According to RPBE//rev-vdW-DF2, the reaction Rh(acac)2* + O* → Rh(acac)* + CH3C(O)2CHC(CH3)O* on Rh(211) (acac: acetylacetonate) (remark: this method puts whole depositions too far uphill) has an energy change of the surface reaction, each species adsorbed on its own of 1.02 eV.

According to detailed balance with unit sticking on r²SCAN+rVV10//rev-vdW-DF2, NO adsorbed on the Al-terminated (110) surface of γ-TiAl (remark: the same calculation in rev-vdW-DF2 missed its lab check on binding energies; the slab's lower magnetic state isn't used) has a log10 k_des(200 °C) in s⁻¹ of -23.7, a log10 k_des(300 °C) in s⁻¹ of -16.5 and a log10 k_des(400 °C) in s⁻¹ of -11.6.

According to ωB97X-D3(BJ), gaseous PtBr2(CO)⁻ (doublet, anion of: dibromo(carbonyl)platinum) has a highest Hirshfeld atomic spin density on any Br atom of 0.24 and a Hirshfeld spin density on the CO ligand of 0.06.

According to DFT-HSE06, the Fe_Hf defect in HfZrO4 (Pc) (polar orthorhombic phase, Hf and Zr in alternate (001) planes, charge -1, spin 5/2, about C1 symmetry, nucleus: Zr with 7 O at 2.02 to 2.29 Å, 3.59 Å from the atom with the most spin) (remark: hardly checked against measurements for such a metal; the isotropic part lacks core polarization) has a ⁹¹Zr anisotropic hyperfine coupling constant b (A∥ = a + 2b) of -0.29 MHz.

At the DD-r²SCAN level, the W_Si defect in c-Si (net spin moment: 2 μB for charge 0, 1 μB for charge -1) shows an acceptor level (0/1−) above Ev of 1.08 eV and an acceptor level (0/1−) below Ec of 0.06 eV.

At the a collision-limit estimate on CCSD(T)//PBE0-D3(BJ) with Lindemann falloff level, the gas-phase reaction SiCl3N(C(CH3)(NCH(CH3)2))(CH(CH3)2) → SiCl3N(C(CH3)(NCHCH3))(CH(CH3)2) + CH3 (remark: not checked against measurements) shows an upper bound on the rate constant as log10(k/s⁻¹), 300 °C, 100 Pa N2 of -9.7.

According to CCSD(T)//PBE0-D3(BJ), the gas-phase reaction [BMe2Et]2 → 2 BMe2Et (remark: not checked against measurements; the dimer is a loose pair) has a dissociation enthalpy (T = 298 K) of 11.4 kJ/mol.

According to r²SCAN+rVV10, Sn-doped monoclinic HfO2 (P21/c) with 12.5% of cation sites substituted (0 GPa, Hf28Sn4O64 quasirandom supercell, single configuration) has an ECN of Sn of 6.5, an average bond length of Sn of 2.111 Å, an ECN of Hf of 6.7, an average bond length of Hf of 2.125 Å, an ECN of O of 3.4 and an average bond length of O of 2.125 Å.